Computed values

We ran r2SCAN meta-GGA on a NpAsTe(100) slab (P4/nmm, tetragonal) (8.1 Å thick film) (remark: doubtful: the cell isn't fully relaxed) and found that its work function Φ is 4.57 eV.
We ran HSE06 hybrid DFT on an Al₃CuFe₂(110) slab (P4/mmm, tetragonal) (4.1 Å thick film) (remark: doubtful) and found that its work function Φ is 4.40 eV.
When the (100) surface of La4Pd2Ag5 (P2/m) (22.1 Å film) is calculated with mTASK, the work function Φ is 2.76 eV.
We ran GGA-PBEsol on a (0001) film of NbAu4 (about 12 Å thick ({111} on the underlying cubic axes), with Hg for the outermost Au) and found that its work function Φ is 4.40 eV.
When a Hf₄SiP(101) slab (P4/mcc, tetragonal) (10.1 Å thick film) is calculated with MVS, the work function Φ is 3.26 eV.
When a (001) film of Hf2PtAu (about 13 Å thick (on the ordered crystal's own axes), with Zr for the outermost Hf) is calculated with optB88-vdW, the work function Φ is 2.69 eV.
We ran r2SCAN+D3(BJ) on an atomically thin sheet of VHf₂S₄Te₂ (C2/m, monoclinic) (1-layer) and found that its work function Φ is 5.70 eV.
We ran HISS+SOC on the (100) surface of TaPd2 (Immm) (4.3 Å film) (remark: doubtful) and found that its work function Φ is 4.55 eV.
When a (001)-oriented film of ZnRh₂La₂ (ca. 12 Å thick, in the ordered crystal's own setting, outermost Rh sites occupied by Pt) is calculated with GGA-PBEsol, the work function Φ is 3.74 eV.
We ran HSE06 hybrid DFT on an AlAgCo₂(112̄0) slab (P3m1, trigonal) (4.0 Å thick film) (remark: doubtful) and found that its work function Φ is 4.28 eV.
When an In₂AgCa₃(110) slab (P4/mmm, tetragonal) (5.2 Å thick film) is calculated with rev-vdW-DF2, the work function Φ is 3.13 eV.
We ran r2SCAN+SOC on the (001) surface of Mg2Pd2Ga3 (C2/m) (6.2 Å film) and found that its work function Φ is 4.26 eV.